Simulation summary

Crystal; Symmetry; Case; Theory; Result
Ti₄Co₃IrSb₄; P-43m, cubic; -; PET-OMat-S (machine-learned potential); "GH 69.81 GPa; Young's modulus E in the Hill approximation 178.2 GPa; elastic stiffness coefficient c11 237.8 GPa; elastic stiffness coefficient c12 80.60 GPa; elastic stiffness coefficient c44 64.51 GPa; Poisson's ratio from the Hill-averaged bulk and shear moduli 0.277"
TiCrAs2; Pmc21; -; PET-OMat-S (machine-learned potential); "GH 59.03 GPa; Young's modulus E in the Hill approximation 139.5 GPa; Poisson's ratio from the Hill-averaged bulk and shear moduli 0.182; polycrystalline longitudinal sound velocity 4.975 km s⁻¹; isotropic aggregate VS 3.102 km s⁻¹; elastic-constant Debye temperature TD 396.6 K"
Ta4IrRhAl6; P-3m1; -; PET-OMAD-S (machine-learned potential); "GH 98.37 GPa; Young's modulus E in the Hill approximation 248.6 GPa; elastic stiffness coefficient c11 292.7 GPa; elastic stiffness coefficient c12 93.22 GPa; elastic stiffness coefficient c13 123.2 GPa; elastic stiffness coefficient c33 316.2 GPa"
AgBiTe; C2/c, monoclinic; -; DFT (PBEsol); "GH 15.88 GPa; Young's modulus E in the Hill approximation 41.29 GPa; Poisson's ratio from the Hill-averaged bulk and shear moduli 0.300; polycrystalline longitudinal sound velocity 2.505 km s⁻¹; isotropic aggregate VS 1.339 km s⁻¹; elastic-constant Debye temperature TD 147.1 K"
TaNb4CrC3; Cm; -; SevenNet-0 (machine-learned potential); "GH 65.75 GPa; Young's modulus E in the Hill approximation 177.7 GPa; Poisson's ratio from the Hill-averaged bulk and shear moduli 0.351; polycrystalline longitudinal sound velocity 5.768 km s⁻¹; isotropic aggregate VS 2.762 km s⁻¹; elastic-constant Debye temperature TD 386.3 K"
Lu₂W₂C₃; C2/m, monoclinic; -; SevenNet-l3i5 (machine-learned potential); "GH 66.42 GPa; Young's modulus E in the Hill approximation 175.4 GPa; Poisson's ratio from the Hill-averaged bulk and shear moduli 0.321; polycrystalline longitudinal sound velocity 4.458 km s⁻¹; isotropic aggregate VS 2.291 km s⁻¹; elastic-constant Debye temperature TD 316.0 K"
NbCo2Al3; P4/mmm; -; SevenNet-0 (machine-learned potential); "GH 44.64 GPa; Young's modulus E in the Hill approximation 124.5 GPa; elastic stiffness coefficient c11 230.7 GPa; elastic stiffness coefficient c12 187.9 GPa; elastic stiffness coefficient c13 176.1 GPa; elastic stiffness coefficient c33 235.0 GPa"
Mg2CdZnO4; Pm; -; MACE-MPA-0+D3(BJ) (machine-learned potential); "GH 32.14 GPa; Young's modulus E in the Hill approximation 87.99 GPa; Poisson's ratio from the Hill-averaged bulk and shear moduli 0.369; polycrystalline longitudinal sound velocity 5.772 km s⁻¹; isotropic aggregate VS 2.630 km s⁻¹; elastic-constant Debye temperature TD 375.6 K"
MgHf₅; P-62m, hexagonal; -; MACE-MPA-0 (machine-learned potential); "GH 50.49 GPa; Young's modulus E in the Hill approximation 130.5 GPa; elastic stiffness coefficient c11 164.7 GPa; elastic stiffness coefficient c12 73.87 GPa; elastic stiffness coefficient c13 68.18 GPa; elastic stiffness coefficient c33 194.0 GPa"
Mg₂Sn₃O₈; C2/m, monoclinic; -; DFT (PBEsol); "GH 51.43 GPa; Young's modulus E in the Hill approximation 135.1 GPa; Poisson's ratio from the Hill-averaged bulk and shear moduli 0.314; polycrystalline longitudinal sound velocity 5.899 km s⁻¹; isotropic aggregate VS 3.075 km s⁻¹"
In₄Ga₂P₃As₃; P3m1, trigonal; -; PET-OMAD-S (machine-learned potential); "GH 29.54 GPa; Young's modulus E in the Hill approximation 76.37 GPa; elastic stiffness coefficient c11 106.0 GPa; elastic stiffness coefficient c12 41.56 GPa; elastic stiffness coefficient c13 34.67 GPa; elastic stiffness coefficient c33 119.5 GPa"
Nb₄MnRu; Pmma, orthorhombic; -; MACE-MPA-0 (machine-learned potential); "GH 65.02 GPa; Young's modulus E in the Hill approximation 177.3 GPa; maximum zone-centre phonon frequency ω_max of the modelled cell 261.4 cm^-1; configurational energy (Pmmn ordering taken as zero) 8.370 meV/atom; Poisson's ratio from the Hill-averaged bulk and shear moduli 0.363; polycrystalline longitudinal sound velocity 5.802 km s⁻¹"
HfNi₃; Pmmn, orthorhombic; at the lattice parameters of NbNi₃; SevenNet-l3i5 (machine-learned potential); "GH 52.82 GPa; Young's modulus E in the Hill approximation 146.8 GPa; Poisson's ratio from the Hill-averaged bulk and shear moduli 0.390; polycrystalline longitudinal sound velocity 4.964 km s⁻¹; isotropic aggregate VS 2.111 km s⁻¹; elastic-constant Debye temperature TD 306.8 K"
MnNi₆; C2/m, monoclinic; -; SevenNet-l3i5 (machine-learned potential); "GH 83.22 GPa; Young's modulus E in the Hill approximation 217.4 GPa; Poisson's ratio from the Hill-averaged bulk and shear moduli 0.306; polycrystalline longitudinal sound velocity 5.778 km s⁻¹; isotropic aggregate VS 3.055 km s⁻¹; elastic-constant Debye temperature TD 459.5 K"
YAgS₂; C2/m, monoclinic; -; PET-OMAD-S (machine-learned potential); "GH 19.49 GPa; Young's modulus E in the Hill approximation 52.17 GPa; Poisson's ratio from the Hill-averaged bulk and shear moduli 0.338; polycrystalline longitudinal sound velocity 4.060 km s⁻¹; isotropic aggregate VS 2.007 km s⁻¹; elastic-constant Debye temperature TD 238.0 K"
Ni₃PdPt₄Pb₄; I4mm, tetragonal; -; PET-OMat-S (machine-learned potential); "GH 23.67 GPa; Young's modulus E in the Hill approximation 66.17 GPa; elastic stiffness coefficient c11 166.1 GPa; elastic stiffness coefficient c12 65.25 GPa; elastic stiffness coefficient c13 88.33 GPa; elastic stiffness coefficient c33 155.1 GPa"
ordered HfS₁.₅Se₀.₅; C2/m, monoclinic; -; PET-MAD-S 1.6+D3(BJ) (machine-learned potential); "GH 19.43 GPa; Young's modulus E in the Hill approximation 48.85 GPa; Poisson's ratio from the Hill-averaged bulk and shear moduli 0.257"
AgSc₂AsSe₂; I-4m2, tetragonal; -; PET-OMat-S (machine-learned potential); "GH 6.24 GPa; Young's modulus E in the Hill approximation 17.94 GPa; elastic stiffness coefficient c11 63.21 GPa; elastic stiffness coefficient c12 41.38 GPa; elastic stiffness coefficient c13 45.23 GPa; elastic stiffness coefficient c33 49.83 GPa"
Gd2Li2In; P4/mbm; -; MACE-MPA-0 (machine-learned potential); "GH 15.10 GPa; Young's modulus E in the Hill approximation 39.67 GPa; elastic stiffness coefficient c11 49.18 GPa; elastic stiffness coefficient c12 35.50 GPa; elastic stiffness coefficient c13 23.66 GPa; elastic stiffness coefficient c33 55.48 GPa"
Cu₄SnO₅; I4/m, tetragonal; -; MACE-MPA-0 (machine-learned potential); "GH 27.16 GPa; Young's modulus E in the Hill approximation 75.20 GPa; Poisson's ratio from the Hill-averaged bulk and shear moduli 0.385; polycrystalline longitudinal sound velocity 4.638 km s⁻¹; isotropic aggregate VS 2.010 km s⁻¹; elastic-constant Debye temperature TD 302.2 K"
CoRhAs₂; Pmc2₁, orthorhombic; -; PET-OMat-S (machine-learned potential); "GH 64.89 GPa; Young's modulus E in the Hill approximation 170.7 GPa; ΔE (vs. P21/m phase) 0.86 meV/atom; Poisson's ratio from the Hill-averaged bulk and shear moduli 0.315; polycrystalline longitudinal sound velocity 5.224 km s⁻¹; isotropic aggregate VS 2.715 km s⁻¹"
Na₂ZnSnTe₄; I-4, tetragonal; -; PET-OMat-S (machine-learned potential); "GH 7.01 GPa; Young's modulus E in the Hill approximation 18.84 GPa; elastic stiffness coefficient c11 35.34 GPa; elastic stiffness coefficient c12 17.06 GPa; elastic stiffness coefficient c13 17.95 GPa; elastic stiffness coefficient c33 18.61 GPa"
ZrMn₆GaSn₅; P-6m2, hexagonal; -; SevenNet-l3i5 (machine-learned potential); "GH 52.92 GPa; Young's modulus E in the Hill approximation 136.4 GPa; elastic stiffness coefficient c11 188.6 GPa; elastic stiffness coefficient c12 76.47 GPa; elastic stiffness coefficient c13 54.23 GPa; elastic stiffness coefficient c33 219.2 GPa"
PtAgCu₂Al₆; P3m1, trigonal; -; PET-OMat-S (machine-learned potential); "GH 45.35 GPa; Young's modulus E in the Hill approximation 119.3 GPa; elastic stiffness coefficient c11 171.5 GPa; elastic stiffness coefficient c12 86.39 GPa; elastic stiffness coefficient c13 58.23 GPa; elastic stiffness coefficient c33 221.7 GPa"